compound	symmetry	case	functional	a [Å]	lattice constant c [Å]	density ρ [g/cm^3]	average nearest-neighbor distance ⟨dNN⟩ [Å]	smallest first-neighbour distance of tellurium [Å]	maximum distance from Te to its first-shell neighbors [Å]
Sr2TeBr2	R-3m	+2.25% uniaxial strain along [0001]	HSE06+D3	4.635	30.89	4.011	3.121	3.328	3.328